the gas-phase reaction GeMe3(NEt2) → GeMe3(NHEt) + C2H4 was studied in ωB97M-V//PBE0-D3(BJ) (remark: not checked against measurements), where its HTS − H_reactants at 298 K, single step equals 257.4 kJ mol⁻¹, its one-step Gibbs energy of the transition state relative to the reactants at 298 K and 1 bar equals 259 kJ mol⁻¹, its one-step Gibbs energy of the transition state relative to the reactants at 500 K and 1 bar equals 260 kJ mol⁻¹ and its one-step Gibbs energy of the transition state relative to the reactants at 700 K and 1 bar equals 260 kJ mol⁻¹.
Within LAK on r2SCAN geometries, an In atom (bonded to 4 O at 2.00 to 2.12 Å) in underdense amorphous InGaZnO4 of density 4.75 g/cm³ (quenched sample no. 6, free of defects) (remark: such values missed their lab check, which had only other elements; a learned potential made the glass) is found to have a C_Q (e²qQ/h) of ¹¹⁵In of -246 MHz.
Within r2SCAN+rVV10, the reaction C2H5O* + H2O → EtOH + OH* at a full inhibitor layer of ethanol (bound by EtOH → C2H5O* + ½ H2; 6.7 per nm²) on pristine TiN(100) (cell footprint 1.78 nm²) (remark: the reference surface relaxed to a lower form) is found to have a dTS(H–O) of the bond formed in the reaction of 1.14 Å, a dTS(O–H) of the bond cleaved in the reaction of 1.29 Å, a dTS(O–Ti) of the bond cleaved in the reaction of 2.05 Å, a TS imaginary frequency (lower bound) of 301 cm-1 and a zero-point correction to the activation energy measured from the separated reactants of 0.03 eV.
Within r2SCAN+rVV10, initially bare a-HfO2 after replacement of 2.5 O/nm² with Br (2 Br per O replaced) (simulation cell with a 1.20 nm² cross-section parallel to the surface) (remark: a rebuilt layer, which a real surface needn't reach; from a provisional projection; one patch of a glass that a learned potential made) is found to have an arithmetic mean of the Br-Hf ICOHP over added Br atoms bonded to 2 Hf of -2.82 eV and an average Br–Hf ICOBI of added Br atoms coordinated to 2 Hf of 0.48.
Mg5Tl2 [Ibam] (r2SCAN structure, axes c < a < b) was studied in PBEsol + Boltzmann transport with a constant mean free path (remark: the same calculation in r2SCAN missed its lab check), where its weak-field ordinary Hall coefficient at 295 K with the magnetic field along the a axis equals -1.99 ×10⁻¹⁰ m³/C, its ordinary Hall coefficient R0 at 295 K in a weak field parallel to b (negative for electron-like carriers) equals -0.777 ×10⁻¹⁰ m³/C, its RH (ordinary, B → 0, B ∥ c, T = 295 K, negative if electron-like) equals 0.435 ×10⁻¹⁰ m³/C and its orientationally averaged weak-field ordinary Hall coefficient at 295 K equals -0.778 ×10⁻¹⁰ m³/C.
Within r²SCAN, Mo-site Ta in amorphous MoN (averaged over the different sites) (remark: not checked against measurements; a learned potential made the glass; sites were chosen for an easy hop of the host's atom) is found to have an Em into a neighbouring V_Mo of 1.03 eV.
Within r2SCAN + transition-state theory with a kT/h prefactor, V_O near an interface of HfO2/SiO2/Si(001) (1.1 Å into the amorphous HfO2 from interface 2, the first interface of SiO2 with HfO2, total charge +1, reaction: H in the O vacancy → the vacancy + H on a nearby anion) (remark: one path at one site in one model; the products have a lower arrangement; not checked against measurements) is found to have a log10 of the ZPE-corrected reverse rate constant in s⁻¹ at 125 °C of 8.6 and a log10 of the ZPE-corrected reverse rate constant in s⁻¹ at 400 °C of 10.6.
Within r²SCAN, a V_O–N complex near the a-Al2O3/bixbyite In2O3(001) interface (in bixbyite In2O3, 0.0 Å from interface 1) (remark: one site in one model; not checked against measurements) is found to have a ΔEr (exothermic if negative) for passivation with N2 molecules as the atom source or sink, at εF = midgap of In2O3 (bixbyite) of 1.73 eV and a passivation reaction energy (negative if exothermic) from NH3, releasing 3/2 H2 (Fermi level at mid-gap of bixbyite In2O3) of 2.72 eV.